Computed values

amorphous mixed oxide of indium, gallium and zinc in the atomic proportions 3:1:1, O atom (bonded to 1 In and 3 Zn at 2.01 to 2.13 Å), defect-free, quenched sample 8; DFT (r2SCAN) (remark: such values missed their lab check; a learned potential made the glass); C_Q(¹⁷O) 3.66 MHz; EFG tensor asymmetry 0.10
copper in No. 225, ordered alloy with gallium at a site fraction x = 1/16 on the copper sublattice, neutral Cu15Ga cell of symmetry Im-3m, in tension along [110], other stresses relaxed; DFT-PBEsol; true stress at 8.8% elongation 4.94 GPa; true stress at 10% elongation 4.46 GPa
otherwise hydrogen-terminated Ge(001) 2x1 surface, reaction AlCl3(g) → AlCl2* + Cl* (dissociative adsorption) at the two atoms of one dimer (bare Ge and bare Ge), 2.56 nm² cell; HSE06-D3(BJ)//r²SCAN+rVV10 with a ωB97M-V cluster correction (remark: r2SCAN+rVV10 missed its lab check on barriers; no saddle was found); energy barrier measured from the adsorbed state 0.42 eV
non-crystalline In-Zn oxide of metal composition In:Zn = 1:1, In atom (bonded to 5 O; 3.95 Å from the defect) at interstitial H (charge -1; as a hydroxyl; nearest metals Zn at 2.5 Å, In at 2.6 Å, In at 2.8 Å, Zn at 2.8 Å and In at 3.5 Å); HSE06 on r²SCAN geometries (remark: such values missed their lab check, which had only other elements; a learned potential made the glass; it may ionize in a larger cell; metals trap two of the electrons, and in HSE06 such forms are almost never as stable as charge +1; includes a lasting rearrangement of the glass); C_Q(¹¹⁵In) 179 MHz
a single Al adatom at a B step (with a triangular microfacet) of Pd(111); transition-state theory on PBEsol (remark: the same calculation in r2SCAN+rVV10 missed its lab check on barriers; the adatom is metastable, as it's lower once it enters or rearranges the surface; the program warned about an electronic state; only a scale, as the barrier is under 3 kT); terrace hopping rate per path at 400 °C 2.6e+11 s⁻¹
Ta4N3 in I4/mmm, Au on N's site, vacancy-ordered rock-salt structure, the lowest of the inequivalent sites; DFT (r2SCAN) (remark: not checked against measurements; the ideal crystal is unstable in this method); defect formation energy of dissolved Au, chemical potentials set by bulk Au and N₂ 8.16 eV
titanium disilicide in No. 63, Coᵢ center; PBEsol on r²SCAN geometries (remark: not checked against measurements); solution energy of Co relative to bulk Co -0.37 eV
wurtzite aluminum nitride in No. 186, Ti_Al-Zr_Al pair, charge +1, spin 1/2, about Cs symmetry, nucleus: Al with 4 N at 1.87 to 1.90 Å, 3.16 Å from the atom with the most spin, mean of 2 alike; hybrid DFT (HSE06); ²⁷Al nuclear quadrupole coupling constant (NQCC) 2.16 MHz; asymmetry parameter of the electric-field-gradient (EFG) tensor 0.89; ∫(ρ↑ − ρ↓) dV over the atom's Voronoi cell 0.003 electrons; net s-electron spin within the atom's projector augmented-wave sphere 0.001 electrons; p-orbital spin population in the atom's PAW sphere 0.001 electrons